{"formula": "Ge–Ge bond rupture on HF2⁻ attack in aqueous medium (germanium represented by the cluster Ge(GeH3)(OH)2–GeH3)", "case": "etchant 1 mol dm⁻³, 1 additional explicit solvent water, associative mechanism", "xc": "r2SCAN-D4/SMD//B3LYP-D4", "remark": "this method missed its lab check; with so few waters the barrier may be far off; ωB97M-V's barriers for Ge and SiGe are far above those from measured etch rates", "Δ‡G at 25 °C (greatest increase from the reactants or any preceding local minimum) [kJ/mol]": 105.7, "log10 of the pseudo-first-order Eyring rate constant per bond in s⁻¹ at 25 °C and 1 mol/L etchant": -5.7}
{"formula": "HF attack on a SiH(GeH3)2-OH cluster representing SiGe with Si–O bond rupture in aqueous medium", "case": "associative attack at 1 molar etchant, with 3 more water molecules included explicitly", "xc": "LC-ωPBE-D3(BJ)/SMD//B3LYP-D4", "remark": "this method missed its lab check", "Δ‡G at 25 °C (greatest increase from the reactants or any preceding local minimum) [kJ/mol]": 60.3, "log10 of the pseudo-first-order Eyring rate constant per bond in s⁻¹ at 25 °C and 1 mol/L etchant": 2.2}
{"formula": "aqueous cleavage of the Si-O bond of Si-OH at a corner of the cube Si8O12, whose other corners bear H (a cluster model of SiO2) by HF", "case": "associative attack at 1 molar etchant, with 3 more water molecules included explicitly", "xc": "ωB97M-V/SMD//B3LYP-D4", "remark": "this method missed its lab check", "Δ‡G at 25 °C (greatest increase from the reactants or any preceding local minimum) [kJ/mol]": 61.5, "log10 of the pseudo-first-order Eyring rate constant per bond in s⁻¹ at 25 °C and 1 mol/L etchant": 2.0, "log10 k_Eyring (second order, per bond, k in L mol⁻¹ s⁻¹, dilute limit, 25 °C)": 2.0}
{"formula": "aqueous-phase hydrolysis of the Ga-N linkage by H3O⁺ in the GaF2(H2O)-NHGa(OH)2(H2O) cluster representing GaN", "case": "3 additional explicit water molecules, 1 M etchant, hydrolysis", "xc": "PBE0-D3(BJ)/SMD//B3LYP-D4", "remark": "this method missed its lab check; the metal has fewer neighbors than in many solids, so may react far more easily than its film; the metal may hold too few waters; ωB97M-V's barriers on metals are below measured ones; forms with a further bridge, which can be much lower, were left out", "Δ‡G at 25 °C (greatest increase from the reactants or any preceding local minimum) [kJ/mol]": 67.9, "log10 of the pseudo-first-order Eyring rate constant per bond in s⁻¹ at 25 °C and 1 mol/L etchant": 0.9}